Calculated properties

According to r2SCAN ΔSCF on r2SCAN+rVV10 geometries, a C atom (in C8H21HfN2; bonded to 2 H, N and C; C-N 1.46 Å, C-C 1.53 Å; one of 3 alike) of the adsorbed product of the step O-Hf(NEt2)3* → O-HfH(NEt2)2* + EtN=CHMe (earlier: Hf(NEt2)4 binds at O-H and loses NEt2 as HNEt2) on hydroxylated α-cristobalite SiO2(101) (single silanols, 4.9 OH/nm²) (adsorbate coverage of 0.61 per nm²) (remark: its lab check passed, but had no case like this; the product may have lower forms) has a C 1s binding energy (referenced to the vacuum level of the adsorbate-free surface, calibrated to one measured line) of 290.56 eV.
According to r2SCAN ΔSCF on r2SCAN+rVV10 geometries, a C atom (bonded to 3 H and C; one of 3 alike) of intact adsorbed AlEt3 on Ru(0001) surface with a 1/4 ML p(2×2) oxygen adlayer in hcp hollow sites (adsorbate coverage of 0.99 per nm²) (remark: its lab check passed, but had no case like this) has a BE(C 1s) relative to the Fermi edge with single-line experimental calibration of 283.87 eV.